Computed values

crystal, system, functional, remark, IP [eV]
germanium(II) sulfide, two-dimensional crystal, HSE06@PBE, -, 4.9
Zr2Se3S3, two-dimensional crystal, r2SCAN meta-GGA, doubtful, 6.1
InI, sheet, HSE06@PBE, -, 5.3
Hf3S5Te, two-dimensional crystal, GGA-PBEsol, doubtful, 5.1
W2S3Se, "sheet, +1% biaxial strain in its plane", HSE06 hybrid DFT, doubtful, 6.2
tungsten(IV) sulfide, "two-dimensional crystal, biaxially strained in plane by -2%", r2SCAN meta-GGA, -, 5.9
manganous chloride, "two-dimensional crystal, using the MgCl2 cell parameters", GGA-PBE, -, 6.3
MoSeTe, two-dimensional crystal, r2SCAN meta-GGA, doubtful, 5.7
germanium(II) selenide, two-dimensional crystal, GGA-PBE, -, 4.5
molybdenum(IV) selenide, two-dimensional crystal, GGA-PBE, -, 5.3
Sn2SeS, "two-dimensional crystal, using the Ge2SeS cell parameters", HSEsol, -, 4.5
AlIn4GaS6, "two-dimensional crystal, using the AlIn4GaSe6 cell parameters", GGA-PBE, doubtful, 6.0
chromium(III) oxide chloride, "two-dimensional crystal, biaxially strained in plane by +2.4%", HSE06 hybrid DFT, -, 7.8
Sb2SeTe2, "sheet, +1% biaxial strain in its plane", GGA-PBE, doubtful, 5.1
GeSnSe4, "two-dimensional crystal, biaxially strained in plane by +0.8%", GGA-PBE, -, 5.9
PbZnSe2, two-dimensional crystal, GGA-PBE, doubtful, 6.1
MgPbO2, two-dimensional crystal, GGA-PBEsol, doubtful, 4.4
Bi2GaSbTe6, two-dimensional crystal, GGA-PBE, -, 5.1
SnCdSe2, "sheet, +3% uniaxial strain along a shortest lattice vector", r2SCAN meta-GGA, doubtful, 5.7
GeSb2Se2Te2, "sheet, -0.75% biaxial strain in its plane", RPBE, doubtful, 5.5
TiSn2S4Se2, sheet, PW91, doubtful, 6.1
BiNbS2Se2, "two-dimensional crystal, biaxially strained in plane by +4.5%", HSE06@PBE, doubtful, 6.0
ZrSSe, two-dimensional crystal, GGA-PBE, doubtful, 5.8
Hf2TiS3Se3, two-dimensional crystal, rev-vdW-DF2, doubtful, 5.8
indium(II) sulfide, "two-dimensional crystal, using the InSe cell parameters", DFT-LDA, -, 6.3
stannic sulfide, "two-dimensional crystal, uniaxially strained by +1.6% along a shortest lattice vector, transverse dimensions unchanged", HSE06@PBE, -, 7.4
SnGeS4, "two-dimensional crystal, using the SnGeSe4 cell parameters", GGA-PBE, -, 6.9
ZrAsBr, "two-dimensional crystal, in-plane uniaxial ε = +2.4%, ⊥ shortest lattice translation", GGA-PBEsol, doubtful, 5.2
AgBP2S6, "two-dimensional crystal, biaxially strained in plane by -1.5%", PBEsol+D3, doubtful: it relaxed to a cell whose proportions differ from the given one's by over 8%, 5.3
Sb2Se3, "sheet, -2% biaxial strain in its plane", MS2, -, 5.2
Bi3SbSe6, sheet, GGA-PBEsol, -, 5.8
CdZnBr4, sheet, GGA-PBEsol, -, 7.0